Computed values

## NiSi (nickel monosilicide) (Pnma, orthorhombic), random distribution of In on the Si sublattice, 3.1 defects per 100 lattice sites, i.e. 6% of the Si sublattice
GGA-PBEsol results
shortest In–In distance: 2.87 Å
closest In···Si contact: 2.68 Å
closest In···Ni contact: 2.40 Å
shortest Si–Si distance: 2.54 Å
closest Si···Ni contact: 2.19 Å
shortest Ni–Ni distance: 2.47 Å